Calculated properties

With HSE06 on r2SCAN geometries, we obtain for an In atom (bonded to 6 O at 2.05 to 2.63 Å) in amorphous mixed oxide of indium, gallium and zinc in the atomic proportions 2:1:2 (pristine structure from quench run 3) (remark: such values missed their lab check, which had only other elements; a learned potential made the glass) a QCC C_Q for In-115 of -282 MHz.
With r2SCAN with semicore states, we obtain for an In atom (bonded to 5 O at 2.04 to 2.35 Å) in indium zinc oxide (amorphous, 5 In per 1 Zn) (pristine structure from quench run 2) (remark: such values missed their lab check, which had only other elements; a learned potential made the glass) a QCC C_Q for In-115 of 288 MHz.
With HSE06 on r2SCAN geometries, we obtain for an In atom (bonded to 7 O; to 6 O without the defect; 2.42 Å from the defect) at interstitial H (charge -1; as a hydroxyl; nearest metals In at 2.4 Å, Ga at 2.5 Å, In at 2.5 Å, In at 2.7 Å and Ga at 3.0 Å) in amorphous In-Ga oxide (In:Ga = 1:1) (remark: such values missed their lab check, which had only other elements; a learned potential made the glass; metals trap two of the electrons, and in HSE06 such forms are almost never as stable as charge +1; includes a lasting rearrangement of the glass) a QCC C_Q for In-115 of 206 MHz.
With r2SCAN with semicore states, we obtain for an In atom (bonded to 5 O at 2.04 to 2.53 Å) in amorphous mixed oxide of indium, gallium and zinc in the atomic proportions 2:2:1 (pristine structure from quench run 6) (remark: such values missed their lab check, which had only other elements; a learned potential made the glass) a QCC C_Q for In-115 of -240 MHz.
With LAK on r2SCAN geometries, we obtain for an In atom (bonded to 6 O; 3.76 Å from the defect) at an O vacancy holding one H (charge -1; as H on metal; the missing O was bonded to 3 In and 1 Zn; nearest metals In at 1.7 Å, In at 2.3 Å, In at 2.5 Å, In at 2.5 Å and Zn at 3.5 Å) in indium zinc oxide (amorphous, 1 In per 1 Zn) (remark: such values missed their lab check, which had only other elements; a learned potential made the glass; it may ionize in a larger cell; metals trap two of the electrons, and in HSE06 such forms are almost never as stable as charge +1) a QCC C_Q for In-115 of 234 MHz.
Calculations on an In atom (bonded to 5 O; 2.57 Å from the defect) at interstitial H (charge +1; as a hydroxyl; nearest metals Zn at 2.3 Å, Zn at 2.4 Å, In at 2.6 Å, In at 2.6 Å and In at 2.8 Å) in amorphous In-Ga-Zn oxide (In:Ga:Zn = 3:1:2) with HSE06 on r2SCAN geometries (remark: such values missed their lab check, which had only other elements; a learned potential made the glass) yield a QCC C_Q for In-115 of -264 MHz.
With HSE06 on r2SCAN geometries, we obtain for an In atom (bonded to 5 O at 2.07 to 2.20 Å) in indium zinc oxide (amorphous, 2 In per 1 Zn) (pristine structure from quench run 1) (remark: such values missed their lab check, which had only other elements; a learned potential made the glass) a QCC C_Q for In-115 of 149 MHz.
Calculations on an In atom (bonded to 6 O at 2.07 to 2.62 Å) in indium gallium oxide (amorphous, 2 In per 1 Ga) (pristine structure from quench run 1) with r2SCAN meta-GGA (remark: such values missed their lab check, which had only other elements; a learned potential made the glass) yield a QCC C_Q for In-115 of 266 MHz and a quadrupole asymmetry parameter η of 0.54.